Computed values

Q: What does DFT-LDA give for B1 N4 Sb1 Si1 (R3, no. 146)?
A: The reciprocal of the direction-averaged inverse hole effective mass is 1.340 m0.

Task: estimate the DFT-LDA result for Al7 As6 Ga1 P2 (Pm, no. 6) (biaxially strained by -1% in the (100) plane).
Answer: reciprocal of the direction-averaged inverse hole effective mass 0.255 m0

Task: estimate the DFT (PBEsol) result for BiNbO4 (I41/amd).
Answer: reciprocal of the direction-averaged inverse hole effective mass 0.636 m0, G<sub>H</sub> 33.90 GPa, E<sub>Hill</sub> 93.08 GPa, elastic stiffness coefficient c<sub>11</sub> 206.0 GPa and elastic stiffness coefficient c<sub>12</sub> 56.39 GPa

Task: estimate the r2SCAN+D3(BJ) result for C1 N6 O1 (Pnma, no. 62) (biaxially strained by +2.25% in the (001) plane) (remark: doubtful).
Answer: reciprocal of the direction-averaged inverse hole effective mass 3.503 m0

Q: What does vdW-DF-cx give for F1 O3 Se1 Y1 (P-1, no. 2)?
A: The reciprocal of the direction-averaged inverse hole effective mass is 2.136 m0.

Q: What does r2SCAN+rVV10 give for 1T-HfSe<sub>2</sub> (+3% axial strain in the [1-100] direction)?
A: The reciprocal of the direction-averaged inverse hole effective mass is 0.550 m0, the strain energy E<sub>s</sub> is 8.053 meV atom⁻¹ and the uniaxial stress (tension positive) is 3.434 GPa.

Task: estimate the DFT-LDA result for MgHgS<sub>2</sub> (magnesium mercury sulfide) (C2/c, no. 15).
Answer: reciprocal of the direction-averaged inverse hole effective mass 0.609 m0

Task: estimate the r2SCAN meta-GGA result for M-type LuTaO4 (C2/c) (+2% biaxial strain in the (100) plane, other dimensions held).
Answer: reciprocal of the direction-averaged inverse hole effective mass 1.734 m0, strain energy E<sub>s</sub> 10.46 meV atom⁻¹ and mean in-plane stress (negative in compression) 7.447 GPa

Q: What does SOGGA give for MgHg<sub>2</sub>Zn<sub>2</sub>Se<sub>5</sub> (magnesium mercury zinc selenide) (C222<sub>1</sub>, no. 20) (remark: doubtful: the gap is so narrow that the bands may be inverted)?
A: The reciprocal of the direction-averaged inverse hole effective mass is 0.114 m0.

Q: What does TASK give for Mg5 Se4 Te1 (Immm, no. 71)?
A: The reciprocal of the direction-averaged inverse hole effective mass is 0.482 m0.

Task: estimate the r2SCAN+rVV10 result for C<sub>20</sub>H<sub>18</sub> (C2, no. 5) (biaxially strained by +3.6% in the (001) plane).
Answer: reciprocal of the direction-averaged inverse hole effective mass 3.099 m0, strain energy E<sub>s</sub> 0.479 meV atom⁻¹ and mean in-plane stress (negative in compression) 0.244 GPa

Task: estimate the r2SCAN+D3(BJ) result for Ga<sub>7</sub>AlS<sub>8</sub> (gallium aluminum sulfide) (P3m1, no. 156) (biaxially strained by -1% in the (0001) plane).
Answer: reciprocal of the direction-averaged inverse hole effective mass 0.628 m0, strain energy E<sub>s</sub> 2.077 meV atom⁻¹ and mean in-plane stress (negative in compression) -1.571 GPa